{"compound": "Ca3N2", "space_group": "Ia-3", "system": "(111) surface, ending in 3 Ca over 3 Ca and 3 Ca, from the bulk band edges", "method": "r²SCAN", "ionization potential (IP) [eV]": 2.48}
{"compound": "Ga3AlO6", "space_group": "R-3", "system": "Ga vacancy (V_Ga), growth environment most conducive to this defect, lattice site 6c (0, 0, 0.32)", "method": "r2SCAN with HSE06 band edges", "defect formation enthalpy with the Fermi energy at midgap [eV]": 3.69}
{"compound": "La3PdAg2In3(11-20)", "space_group": "P-62m", "system": "terminated by a half layer of In over In", "method": "r²SCAN", "work function φ [eV]": 3.35}
{"compound": "BaSr2Zn2Ga2", "space_group": "R-3m", "method": "r2SCAN+rVV10", "average volume per atom [Å³/atom]": 31.5}